Calculated properties

| formula | space group | case | theory | remark | isotropic ¹⁷⁷Hf hyperfine coupling a [MHz] | axial ¹⁷⁷Hf hyperfine coupling b (A∥ = a + 2b) [MHz] |
|---|---|---|---|---|---|---|
| HfO$_{2}$ | Pca2$_{1}$ | titanium–fluorine defect pair (TiHf–FO), charge -1, spin 1, on the O site with 3 Hf at a mean 2.10 Å, about C1 symmetry, nucleus: Hf with 7 O at 2.06 to 2.29 Å, 3.48 Å from the atom with the most spin | PBEsol on HSE06 geometries | hardly checked against measurements for such a metal; the electron may be partly the host's own; the isotropic part lacks core polarization | 2.90 | 0.14 |
| HfZrO4 | Pc | Y on Hf's site next to Y on Zr's site, polar orthorhombic phase, Hf and Zr in alternate (001) planes, charge -1, spin 1/2, about C1 symmetry, nucleus: Hf with 7 O at 2.06 to 2.22 Å, 2.12 Å from the atom with the most spin | DD-PBE0 on HSE06 geometries | this charge is never the stable one; the isotropic part lacks core polarization | -17.7 | -0.59 |